## orthorhombic ordered CdTe0.75Se0.25 [#25]
r2SCANh results
computed band gap: 1.48 eV

## tetragonal Ir2Ga2Ge [#116]
r²SCAN results
computed band gap: 0.00 eV

## orthorhombic MgBeTe2 [#33]
G0W0 with spin-orbit coupling results
computed band gap: 3.73 eV

## monoclinic Ca7BiGa16Se16S16 [#3]
r2SCANh results
computed band gap: 1.80 eV

## Li2V7Si4S16 [Pm]
HSE06 results
computed band gap: 2.69 eV

## Ge2ON2 [Cmc21]
HSE06 results
computed band gap: 4.48 eV

## tetragonal AgAl3As2S2 [#115]
r²SCAN results
computed band gap: 1.84 eV

## monoclinic CaYGaGeO6 [#7]
DD-r2SCANH with spin-orbit coupling results
computed band gap: 6.38 eV

## rhombohedral ordered SrTe0.4S0.6 [#166]
HSE06 results
computed band gap: 2.05 eV

## trigonal Si2S3 [#162]
HSE06 results
computed band gap: 3.34 eV

## orthorhombic ScO(NO3) [#67]
rev-vdW-DF2 results
computed band gap: 3.16 eV

## θ-Al2O3 [#12]
HSE06 results
computed band gap: 6.60 eV
measured: band gap 7.4 eV (θ)